DFT results

compound  symmetry  system  functional  remark  result
beta-ZnP2  P21/c  (001) surface, ending in ZnP over ZnP and P  r2SCAN  -  change in distance of the outermost P atoms from the slab midplane on relaxation -0.43 angstrom; change in distance of the outermost Zn atoms from the slab midplane on relaxation -0.86 angstrom
CaO11P4  P21/c, No. 14  (10-1) surface plane, top layer half a layer of O, then half a layer of O and PO, from the bulk band edges  r2SCAN  -  E_vac − E_CBM 2.7 eV
BiScO3  R3c  (10-10) surface, ending in O over BiSc, from the bulk band edges  HSE06  -  E_vac − E_CBM 2.1 eV
Ba2CaO6Ru  Fm-3m, No. 225  (100) surface plane, top layer CaRuO4, then O and, on the other side, top layer O, then 2 Ba  r2SCAN  -  average surface energy 0.99 J/m2; mean direction-averaged surface stress (tensile positive) 1.2 N/m
CrO4Sc  I41/amd, No. 141  -  r2SCAN  -  formation enthalpy -2.7 eV/atom
CoPTi  Pnma, No. 62  point defect Vac(Co)×, cobalt-rich environment  r2SCAN  -  unrelaxed defect formation energy 1.58 eV; change in total magnetization 0.0 Bohr magnetons
monoclinic gadolinia  C2/m, No. 12  Gd and O on each other's sites, charge: 0  r2SCAN  ends as another defect, in which an exchanged atom lies far from the site that it was given  energy cost of swapping two nearby atoms 9.21 eV
Ba3Ir2O9Sr  C2/c, No. 15  (010) surface plane, top layer Ba (out of BaO), then O (out of BaO) and 4 O  r2SCAN  -  work function 3.5 eV
AgK2S4Sb  Pnn2, No. 34  point defect Vac(Ag), crystallographic site 2a located at 0, 0, 0.51  r2SCAN+rVV10 with HSE06 band edges  further charges may be stable  unpaired electron number in the q = 0 state 1; unpaired electron number in the q = -1 state 0.00
HgSe4Zn3  Pmn21, No. 31  point defect Al(Zn), 2a site (0, 0.83, 0.49), most favorable growth conditions for the defect  r2SCAN+rVV10 with HSE06 band edges  -  defect formation energy E^f for a mid-gap Fermi level -0.02 eV
AsErPd  Pnma, No. 62  dilute Sb solute  r2SCAN  it replaces As  solution enthalpy at the solid solubility limit 0.64 eV; volume change ΔV 8.7 Å³ per solute atom
Na2O4Pd3  Immm, No. 71  (013) surface plane, top layer NaO, then Pd  r2SCAN  -  surface energy 1.0 J/m2
aluminum selenide (Al2Se3)  Cc, No. 9  point defect Al(i)  r2SCAN+rVV10 with HSE06 band edges  -  photoluminescence linewidth at room temperature for recombination of a conduction-band electron with the defect in charge state +3 0.38 eV
rhombohedral yttrium oxyfluoride  R-3m, No. 166  point defect S(F)  r2SCAN with HSE06 band edges  further charges may be stable  ZPL energy for electron capture by the 0 charge state 4.50 eV; reorganization energy for electron capture by the q = 0 defect 1.20 eV; avg. phonon energy (e⁻ capture at q = 0) 52 meV; Huang–Rhys factor (lower bound) for electron capture in the 0 charge state 23.1; configuration-coordinate crossing-point barrier for electron capture by the 0 charge state 2.28 eV; PL peak position for radiative electron capture by the 0 charge state 3.30 eV
N10Sc5Zr4  C2/m, No. 12  (001) surface plane, top layer ScN, then ScN and ScN  r2SCAN  -  work function 2.6 eV
BiSb3Te6  R3m, No. 160  (0001) surface plane, top layer Te, then Sb, Te, Sb, Te, Te and Sb, from the bulk band edges  r2SCAN+rVV10  -  E_vac − E_CBM 4.3 eV
PrCuGe2  Cmcm  (010) surface, ending in Cu over 2 Ge and, on the other side, ending in Pr over Ge  r2SCAN  -  average surface energy 1.41 J/m2; mean direction-averaged surface stress (tensile positive) 0.9 N/m
AsBiCa2O6  Cmc21, No. 36  point defect Mo(As)  r2SCAN with HSE06 band edges  -  ZPL (h⁺ capture at q = 0) 2.99 eV; Franck–Condon relaxation energy on hole trapping by the 0 charge state 1.40 eV; mean energy of the phonons coupled to hole capture by a centre of charge 0 65 meV; lower limit of the Huang-Rhys parameter for hole capture at q = 0 21.7; classical hole capture barrier from the configuration coordinate diagram (initial charge 0) 0.45 eV; emission peak energy for radiative hole capture in charge state 0 1.59 eV
Al2BaTe4  P4/nbm, No. 125  (210) surface plane, top layer BaTe (out of BaAl2Te2), then Te, Al2Te (out of BaAl2Te2) and Te  r2SCAN+rVV10  -  surface energy 0.4 J/m2
NiO4Sr2  Fd-3m, No. 227  -  r2SCAN+U  -  formation enthalpy -1.8 eV/atom
Ag10O13Si4  P-1, No. 2  point defect Vac(O), Wyckoff position 2i (0.02, 0.79, 0.12), chemical potentials set by the decomposition products  r2SCAN with HSE06 band edges  further charges may be stable  E_form at the VBM (q = 0) 3.00 eV
thorium oxytelluride (ThOTe)  P4/nmm, No. 129  (001) surface plane, top layer Te, then Th  r2SCAN  -  change in distance of the outermost Te atoms from the slab midplane on relaxation 0.00 angstrom
Ga4Sb3As  I-42m  As vacancy  r2SCAN+rVV10 with HSE06 band edges  -  PL band width W(300 K) for hole capture by the 0 state 0.22 eV
two-layer pseudowollastonite (calcium metasilicate)  -  (110) surface plane, top layer half a layer of CaO2, then O, CaSiO, O, O, CaSi and 2 O, from the bulk band edges  HSE06  -  E_vac − E_CBM 0.8 eV
CdCu4S8Sn2Zn  P-42m, No. 111  point defect Fe(Sn), Wyckoff 1d, x = 0.5, y = 0.5, z = 0, most favourable chemical potentials for this defect  r2SCAN with HSE06 band edges  further charges may be stable  defect formation energy E^f for a mid-gap Fermi level 0.69 eV
CuF6Mo  P-1, No. 2  (010) surface plane, top layer F, then F and F, from the bulk band edges  HSE06  -  VBM depth below vacuum 7.8 eV
CaZrSi2O7  C2  neutral Ca vacancy, Ca-rich  r2SCAN  -  unrelaxed defect formation energy 12.19 eV; change in total magnetization 2 Bohr magnetons
olivine-type Mg2Se4Sn  -  (121) surface plane, top layer Se (out of 3 Se), then 2 Se (out of 3 Se) and Se  r2SCAN+rVV10  -  surface energy 0.5 J/m2
Hf3Si2  P4/mbm, No. 127  (110) surface plane, top layer Si, then Hf2Si2  r2SCAN  -  work function 4.6 eV
CaCrO6Te  P-31c, No. 163  (0001) surface plane, top layer half a layer of Ca, then 3 O  r2SCAN  -  local moment on the chromium atoms nearest the surface 1.61 Bohr magnetons
CaH6KN3  P21/c, No. 14  (100) surface plane, top layer half a layer of H, then half a layer of H and N, from the bulk band edges  HSE06  -  VBM depth below vacuum 4.5 eV
SrxLa1−xAl4 (x = 0.25)  I4/mmm, No. 139  random alloy  r2SCAN  -  formation enthalpy -0.3 eV/atom